Simulation summary

## O vacancy near the interfaces of Hf0.5Zr0.5O2 over SiO2 on Si(001), 0.1 Å into a-Hf0.5Zr0.5O2 from interface 2 (first SiO2-Hf0.5Zr0.5O2 interface)
HSE06 hybrid DFT results
remark: one site in one model; the defect moves or rebonds away from this site; includes a wider rearrangement of the stack; a lower state of another sort isn't counted; a lower structure may be missing; this method missed its lab check
Fermi energy relative to the Si VBM at which charge states +2 and 0 are equally stable: 0.78 eV

## aluminum nitride (AlN), Ru dopant on an Al site, charge -1, spin 1, about C3v symmetry, nucleus: Al with 4 N at 1.82 to 1.90 Å, 3.15 Å from the atom with the most spin, mean of 6 alike
DD-PBE0 on HSE06 geometries results
remark: the ground state is unsure; the isotropic part lacks core polarization
a_iso(²⁷Al): 5.87 MHz
b(²⁷Al) = (A∥ − A_iso)/2: -0.60 MHz

## shorted capacitor of polar (Pca21) Hf0.5Zr0.5O2 (001) on Ti-ended TiN(111) and under Ta(110), 8 cation planes thick, ordered alloy, rock-salt TiN and bcc Ta strained to fit the film, abrupt single-domain model, polarization counted from cubic fluorite
TASK on r²SCAN+rVV10 geometries results
remark: not checked against measurements; such voltages were far off in lab checks, mostly with the wrong sign
built-in bias from the top-minus-bottom electron barrier difference at zero electric displacement: 0.75 V

## amorphous Ga-Zn oxide (Ga:Zn = 5:1), Zn atom (bonded to 4 O; 3.74 Å from the defect) at an O vacancy (charge +2; the missing O was bonded to 2 Ga and 1 Zn; nearest metals Ga at 1.8 Å, Zn at 2.4 Å, Ga at 2.5 Å, Ga at 3.2 Å and Ga at 3.5 Å)
r2SCAN meta-GGA results
remark: such values missed their lab check; a learned potential made the glass
C_Q (e²qQ/h) of ⁶⁷Zn: 14.8 MHz
EFG asymmetry parameter η: 0.44

## germanium (Ge), interstitial Fe, at the measured lattice, charge +1, spin 3/2, about C3v symmetry, nucleus: Ge with 4 Ge at 2.44 to 2.45 Å, 4.73 Å from the atom with the most spin, mean of 3 alike
DD-PBE0 on HSE06 geometries results
net spin within the atom's Voronoi cell: 0.005 electrons

## bare Pd(111), ordered monolayer of the phosphonic acid C18H39O3P (R-PO(OH)2 → RPO3H* + ½ H2, R = octadecyl), 4.36 molecules per nm², 2 per cell
rev-vdW-DF2 results
remark: not checked against measurements; r2SCAN+rVV10's magnetism here may be an artefact; without spin, though the layer may be magnetic
reaction energy per molecule relative to the uncoated surface and gas-phase molecules (negative = favorable): -2.40 eV
areal reaction energy ΔE/A (uncoated surface and gas as reference, ΔE < 0 favorable): -10.4 eV/nm²

## the reaction Ti(C6H6)2* → Ti(C6H6)* + C6H6* on Si-terminated C54-TiSi2(111) precovered with 13.2 H per nm², 1.82 nm² cell
rev-vdW-DF2 results
remark: the layer has a lower arrangement that the search missed; the surface itself rearranges; counts from the reactant's rearranged layer; the search may have missed a lower arrangement of the layer; may include a further rebuilding of the surface; DFT didn't follow the whole path; the saddle is mainly another motion than the bond's breaking
Ti-C bond length in the transition state (breaking bond): 2.31 angstrom
magnitude of the TS imaginary frequency with the slab atoms held fixed: 85 cm⁻¹
Q_ads^TS (Bader, net): 0.78 e
change in forward activation energy on including zero-point energy: 0.06 eV

## orthorhombic Hf0.5Zr0.5O2 between W(001) electrodes with 6.0 more O per nm², O atom (bonded to 2 Zr at 2.13 to 2.23 Å and 2 Hf at 2.16 to 2.23 Å; 2.8 Å from the defect's centre; 4.1 Å into the orthorhombic Hf0.5Zr0.5O2 from the electrode's outer plane that the polarization points towards) at interstitial F (2.5 Å into the orthorhombic Hf0.5Zr0.5O2 from the electrode's outer plane that the polarization points towards) in a stack
r²SCAN ΔSCF results
remark: atoms' shifts narrowly missed their lab check; one small model of the interface; the stack has a lower, rebuilt form; includes a wider rearrangement of the stack
O 1s core-level shift (CLS) referenced to the same atom in the defect-free cell: -0.41 eV